DFT results

According to RPBE, the L12 Al3Sc(111) / 7 atomic planes of Ta-terminated rock-salt TaN(111) / L12 Al3Sc(111) junction (written from the bottom layer up, lattice-matched with 4:13:4 surface cells, strains up to 2.1%, close-packed rows misoriented by 14° at the lower interface and 14° at the upper, upper lead a twin of the lower) (remark: the same calculation in r2SCAN missed its lab check; an idealized interface) has a work of adhesion (between the TaN and the upper Al3Sc) of 3.07 J/m². At the PBE0-D3(BJ)//ωB97X-D3(BJ) level, the gas-phase electron-impact dissociative ionization SiFClBr + e⁻ → F⁺ + SiClBr + 2e⁻ (remark: not checked against measurements) shows a thermochemical threshold energy at 0 K of 22.06 eV. At the CCSD(T)//ωB97X-D3(BJ) level, the gas-phase dissociative ionization e⁻ + NiBr2 → NiBr⁺ + Br + 2 e⁻ (remark: not checked against measurements; a ground state's spin is unsure) shows a thermochemical threshold energy at 0 K of 12.26 eV. According to transition-state theory on rev-vdW-DF2//r²SCAN+rVV10, the reaction Mo(NtBu)2(NMe2)2 → Mo(NtBu)2(NMe2)* + NMe2* (Mo(NtBu)2(NMe2)2 = bis(tert-butylimido)bis(dimethylamido)molybdenum) at a full inhibitor layer of butanal (bound by butanal → C4H7O* + ½ H2; 5.6 per nm²) on bare TiN(100) surface (1.78 nm² surface unit cell, gas-phase pressure of 10 Pa) (remark: not checked against measurements; from a constrained structure, not a true saddle; the inhibitors move aside, over an unknown barrier; with estimated vibrations) has a log10 of the reaction probability per collision (250 °C) of -52.9.